Simulation summary

The etch step (*Si)SiCl3 + HCl(g) → *SiH + SiCl4(g) (HCl breaking the last Si-Si back bond; once the site has reacted with 2 HCl) on Si(111):H with one H per top Si (1.15 nm^2 surface supercell) was studied in transition-state theory on ωB97M-V//r2SCAN+rVV10 (remark: r2SCAN+rVV10 missed its lab check on barriers; a higher saddle may lie on the way; other bonds change too), where its log10 of the rate of crossing the barrier in s⁻¹ (from the gas at 1 Torr, per free site, 25 °C) equals -25.8, its log10 of the rate of crossing the barrier in s⁻¹ (from the gas at 1 Torr, per free site, 250 °C) equals -13.4, its log10 of the rate of crossing the barrier in s⁻¹ (from the gas at 1 Torr, per free site, 600 °C) equals -6.7, its log10 of the rate constant of crossing the barrier in s⁻¹ (from the adsorbed state, 25 °C) equals -19.7 and its log10 of the rate constant of crossing the barrier in s⁻¹ (from the adsorbed state, 250 °C) equals -6.3.

The etch step (*O)2HfF2 + H2O(g) → (*O)HfF2(OH) + *OH (H2O breaking the Hf-O back bond; once the site has reacted with 1 HF; Hf in place of the reacting Si atom; the site also has a dative bond to *OH) on hydroxylated (101) face of α-cristobalite (SiO2) bearing 4.9 Q³ silanols per nm² (supercell cross-section 1.63 nm²) was studied in transition-state theory on rev-vdW-DF2//r2SCAN+rVV10 (remark: r2SCAN+rVV10 missed its lab check on barriers), where its log10 of the rate of crossing the barrier in s⁻¹ (from the gas at 1 Torr, per free site, 250 °C) equals 1.3, its log10 of the rate of crossing the barrier in s⁻¹ (from the gas at 1 Torr, per free site, 600 °C) equals 1.7, its log10 of the rate constant of crossing the barrier in s⁻¹ (from the adsorbed state, 25 °C) equals -2.4, its log10 of the rate constant of crossing the barrier in s⁻¹ (from the adsorbed state, 250 °C) equals 3.9 and its log10 of the rate constant of crossing the barrier in s⁻¹ (from the adsorbed state, 600 °C) equals 7.3.